DFT results

Q: What does BEEF-vdW give for Y2CuGe6 (Amm2)?
A: The density of states within about 0.2 eV of the Fermi level is 0.224 states/eV per atom.

Q: What does r2SCAN give for the (100) Zr2VSi2 surface (P4/mbm) (d_slab = 9.9 Å)?
A: The density of states within about 0.2 eV of the Fermi level is 0.431 states/eV per atom, the spin polarisation near the Fermi level is -48.16 % and the largest spin moment on one atom is 2.281 μB.

Q: What does LDA give for the (100) surface of Pu2Rh2In (P4/mbm) (3.7 Å film)?
A: The density of states within about 0.2 eV of the Fermi level is 4.152 states/eV per atom, the spin polarisation near the Fermi level is 85.39 % and the largest spin moment on one atom is 4.747 μB.

Q: What does PBEsol give for the (100) surface of VMo5 (Cmmm) (4.4 Å film) (remark: doubtful)?
A: The density of states within about 0.2 eV of the Fermi level is 1.165 states/eV per atom.

Q: What does BEEF-vdW give for TaMnPt2 (I4/mmm)?
A: The density of states within about 0.2 eV of the Fermi level is 0.558 states/eV per atom, the mean Fermi velocity is 4.881 10⁵ m/s, the spin polarisation near the Fermi level is -26.58 % and the largest spin moment on one atom is 2.873 μB.

Task: estimate the TM result for the (0001) NiSn3 surface (P6_3/m) (d_slab = 7.9 Å) (remark: doubtful).
Answer: density of states within about 0.2 eV of the Fermi level 0.564 states/eV per atom

Q: What does HSE12s+SOC give for the (001) In3SnBi surface (C2/m) (d_slab = 10.6 Å)?
A: The density of states within about 0.2 eV of the Fermi level is 0.405 states/eV per atom.

Q: What does r2SCAN give for Ti4WMn5 (P4/mmm) (remark: doubtful)?
A: The density of states within about 0.2 eV of the Fermi level is 0.639 states/eV per atom, the spin polarisation near the Fermi level is -60.49 % and the largest spin moment on one atom is 1.623 μB.